{"formula": "CsLaPo2", "sg": "R-3m, #166", "xc": "r2SCAN+rVV10", "Cs 5p orbital occupancy per atom": 6.0, "cesium 5p band centre (filled states only, valence band top at zero) [eV]": -8.59, "La 5d orbital occupancy per atom": 1.8, "lanthanum 5d band centre (filled states only, valence band top at zero) [eV]": -1.66, "La 4f orbital occupancy per atom": 0.2, "lanthanum 4f band centre (filled states only, valence band top at zero) [eV]": -0.68}
{"formula": "YThAl6", "sg": "P-6m2, #187", "xc": "DFT-r2SCAN", "Y 4d orbital occupancy per atom": 2.3, "E_F-referenced center of mass of the occupied Y 4d partial DOS [eV]": -2.13, "Th 6d orbital occupancy per atom": 3.3, "E_F-referenced center of mass of the occupied Th 6d partial DOS [eV]": -2.49, "Th 5f orbital occupancy per atom": 0.4, "E_F-referenced center of mass of the occupied Th 5f partial DOS [eV]": -1.40}
{"formula": "Ba2AgAu4Zn3", "sg": "P-4m2", "xc": "DFT-r2SCAN", "Zn 3d orbital occupancy per atom": 10, "E_F-referenced center of mass of the occupied Zn 3d partial DOS [eV]": -7.51}
{"formula": "SrLa3Co", "sg": "Cmmm, #65", "xc": "DFT-r2SCAN", "La 5d orbital occupancy per atom": 2.3, "E_F-referenced center of mass of the occupied La 5d partial DOS [eV]": -1.35, "La 4f orbital occupancy per atom": 0.1, "E_F-referenced center of mass of the occupied La 4f partial DOS [eV]": -1.29, "Co 3d orbital occupancy per atom": 7.9, "E_F-referenced center of mass of the occupied Co 3d partial DOS [eV]": -1.90}
{"formula": "Hf3CoCu2Al3", "sg": "P-62m, #189", "xc": "DFT-r2SCAN", "Al 3p orbital occupancy per atom": 2.5, "E_F-referenced center of mass of the occupied Al 3p partial DOS [eV]": -3.09}
{"formula": "BiAl2SbO8", "sg": "Cmmm, #65", "xc": "DFT-r2SCAN", "Bi 6s orbital occupancy per atom": 1.0, "bismuth 6s band centre (filled states only, valence band top at zero) [eV]": -9.64, "Bi 6p orbital occupancy per atom": 1.1, "bismuth 6p band centre (filled states only, valence band top at zero) [eV]": -4.84, "Al 3p orbital occupancy per atom": 0.7, "aluminum 3p band centre (filled states only, valence band top at zero) [eV]": -4.08}
{"formula": "C10H11ClO4S", "sg": "P21, #4", "xc": "r2SCAN+rVV10", "C 2p orbital occupancy per atom": 2.8, "carbon 2p band centre (filled states only, valence band top at zero) [eV]": -4.37, "H 1s orbital occupancy per atom": 0.7, "hydrogen 1s band centre (filled states only, valence band top at zero) [eV]": -5.00, "O 2p orbital occupancy per atom": 4.6, "oxygen 2p band centre (filled states only, valence band top at zero) [eV]": -3.45}
{"formula": "MnNi5", "sg": "P-62m, #189", "xc": "DFT-r2SCAN", "Mn 3d orbital occupancy per atom": 5.7, "E_F-referenced center of mass of the occupied Mn 3d partial DOS [eV]": -2.59, "Ni 3d orbital occupancy per atom": 8.8, "E_F-referenced center of mass of the occupied Ni 3d partial DOS [eV]": -2.20}